DFT results

Calculations on AlMe2(OiPr) adsorbed on bare α-quartz SiO2(0001), closed by siloxane bridges (coverage 0.70 per nm², intact) with HSE06-D3//r2SCAN+rVV10 (remark: not checked against measurements; counts from the monomer, though the vapour can be largely dimers) yield an adsorption energy (negative if bound) of -1.13 eV.
Calculations on SiH4 adsorbed on hydroxylated α-Al2O3(0001), with 15.3 bridging OH per nm² (coverage 0.73 per nm², intact) with ωB97M-V//r2SCAN+rVV10 (remark: not checked against measurements) yield an adsorption energy (negative if bound) of -0.34 eV.
With rev-vdW-DF2//r2SCAN+rVV10, we obtain for CO2 adsorbed on chlorinated monoclinic HfO2(-111), with 2.3 terminal Cl and 6.9 bridging Cl per nm² (coverage 0.76 per nm², intact) (remark: not checked against measurements) an adsorption energy (negative if bound) of -0.19 eV.
Calculations on SiMe3(NMe2) adsorbed on Si(111), with one H on each top Si atom (intact molecule, surface coverage 0.87 nm^-2) with ωB97M-V//r2SCAN+rVV10 (remark: not checked against measurements) yield an adsorption energy (negative if bound) of -0.45 eV.
With optB88-vdW//rev-vdW-DF2, we obtain for H2O adsorbed on the Mo(110) surface precovered with 8.0 × 10^14 O atoms/cm² (lateral cell area: 1.12 nm²) (remark: the same calculation in rev-vdW-DF2 missed its lab check on clean surfaces) an adsorption energy (negative if bound) of -0.82 eV and a change in adsorption energy from the clean surface (positive if weaker) of -0.13 eV.
With r2SCAN+rVV10 in VASP, we obtain for Ta(NMe2)5 adsorbed on Ru(0001), with a full layer of H in fcc hollows (coverage 0.99 per nm², intact) (remark: not checked against measurements; at best metastable, as a reacted form is lower in r2SCAN+rVV10) an adsorption energy (negative if bound) of -1.07 eV.